DFT results

With DFT (r2SCAN), we obtain for rhombohedral Tb3Au3GeSb3(11-20) (R3c) (remark: perhaps lowered by a distortion) a surface energy γ of 0.89 J/m².

Experiment gives BaAg2GeS4 (I-42m) a density of 4.898 g/cm³ (tetragonal, calculated from X-ray cell). Calculations on BaAg2GeS4 (I-42m) with DFT (r2SCAN) yield a ρ_calc of 4.85 g/cm3, an energy above the lowest-energy combination of other phases of -33 meV per atom and a cohesive energy of 3.87 eV/atom.